## SeO2 (Pmc21), uniaxial strain ∥ [010]: +3%, transverse dimensions constant
r2SCAN+D3(BJ) results
lowest zone-center optical phonon frequency (negative if imaginary): 45.49 cm⁻¹

## Zn3SnS2Se2 (Cmmm)
PET-MAD-S 1.6 (machine-learned potential) results
V/N: 19.5 Å^3/atom

## Hg6S5Te (P3m1)
PET-OMat-S (machine-learned potential) results
VRH shear modulus G: 14.84 GPa
VRH-averaged elastic modulus E: 40.10 GPa
elastic modulus C11: 63.75 GPa
elastic modulus C12: 36.11 GPa
elastic modulus C13: 31.81 GPa
elastic modulus C33: 77.95 GPa

## ScNbO4 (Pnc2)
r2SCAN results
lowest zone-center optical phonon frequency (negative if imaginary): 153.9 cm⁻¹
lattice thermal conductivity at 300 K, averaged over x, y and z: 7.721 W/m-K
directionally averaged lattice thermal conductivity at 300 K without isotope scattering: 7.724 W/m-K